Simulation summary

Q: What does scalar-relativistic LDA give for a free pair of neutral nickel and tin atoms (lowest-energy state found, separate α and β spatial orbitals) (remark: unlike r2SCAN's)?
A: The number of excess majority-spin electrons at a distance of 0.35 Å is 0.00 and the number of excess majority-spin electrons at a distance of 0.45 Å is 0.00.

Q: What does LAK on r2SCAN geometries give for an O atom (bonded to 2 In and 1 Ga; 2.93 Å from the defect) at an O vacancy (charge 0; the missing O was bonded to 1 In and 3 Ga; nearest metals Ga at 1.8 Å, Ga at 2.3 Å, Ga at 2.3 Å, In at 2.4 Å and Ga at 3.6 Å) in amorphous InGaZnO4 (remark: such values missed their lab check; a learned potential made the glass; it may ionize in a larger cell)?
A: The ¹⁷O C_Q is 5.36 MHz.

Q: What does ωB97X-D3(BJ) give for gaseous WF5(OiPr)⁺ (doublet, cation of: pentafluoro(isopropoxo)tungsten) (remark: the ion is at best metastable)?
A: The Hirshfeld charge q(W) is 1.06 e, the min. signed Hirshfeld charge on one F atom is -0.14 e, the most positive stockholder (Hirshfeld) charge of any F atom is -0.08 e, the OiPr Hirshfeld charge is 0.53 e, the unpaired spin population on tungsten from Hirshfeld analysis is 0.01 and the lowest Hirshfeld spin population among the fluorine atoms is 0.00.

Task: estimate the optB88-vdW//rev-vdW-DF2 result for the reaction Ir(EtCp)(chd)* → Ir(cyclo[C(CHCH3)CHCHCHCH])(chd)* + H* on Ir(111) precovered with 5.0 O per nm² (1.61 nm² cell, chd: 1,3-cyclohexadiene) (remark: the same calculation in rev-vdW-DF2 missed its lab check on clean surfaces' barriers; an adsorbed state may be short-lived).
Answer: ETS − EIS, with the adsorbed reactant as initial state 0.79 eV